Simulation summary

orthorhombic Al2Co3Pt3 (Fmmm), on the lattice of Co3Au3Al2 | DFT-PBEsol | magnetization M: 0.60 Bohr magnetons per atom
monoclinic aluminum tantalate (C2/m), -3% biaxial strain in the (001) plane, other dimensions held | HSE06@PBE | computed minimum direct band gap: 6.431 eV
TaNb2P3 (Cm), Cm order with 50% unlike pairs | DFT-PBE (remark: doubtful: it includes the strain energy of another functional's geometry) | ΔH_f: -1.01 eV atom⁻¹
rhombohedral N5Sc3Y2 (R-3m) | PET-OMAD-S (machine-learned potential) (remark: without LO-TO splitting) | ω_max(Γ): 617 cm-1
monoclinic ordered Ge1.5Si1.5N4 (C2) | SevenNet-0 (machine-learned potential) | V/N: 10.6 Å3/atom
orthorhombic NbSi2V (Pmmm) | PET-MAD-S 1.6 (machine-learned potential) | bulk modulus: 155 GPa
B2 YMg (Pm-3m) | WC | electronic DOS in a window of about ±0.2 eV centered on the Fermi energy: 1.260 states/eV per atom | average Fermi velocity: 3.004 10⁵ m/s
monoclinic Al7As3InP5 (Cm) | DFT (r2SCAN) | computed band gap E_g: 1.81 eV